With r²SCAN, we obtain for MnPdPt (space group I4/mmm) a maximum local moment m_max of 4.18 Bohr magnetons, a saturation magnetisation μ_0M_s of 0.62 T, a magnitude of the spin polarisation of the Fermi-level density of states of 15 % and a lowest energy among non-FM spin configurations, referenced to FM of -122 meV per magnetic atom. Calculations on NiSc₂SbO₆ (space group I2₁2₁2₁) with r2SCAN+U+rVV10 yield a maximum local moment m_max of 1.69 Bohr magnetons, a saturation magnetisation μ_0M_s of 0.00 T and a lowest energy among non-FM spin configurations, referenced to FM of -2 meV per magnetic atom. With r²SCAN, we obtain for GeRu₂O₆ (space group P2₁/c) a maximum local moment m_max of 0.90 Bohr magnetons, a saturation magnetisation μ_0M_s of 0.00 T and a lowest energy among non-FM spin configurations, referenced to FM of -114 meV per magnetic atom. Calculations on LiMnOs3 (space group C2/m) with r²SCAN yield a maximum local moment m_max of 3.76 Bohr magnetons and a lowest energy among non-FM spin configurations, referenced to FM of -210 meV per magnetic atom.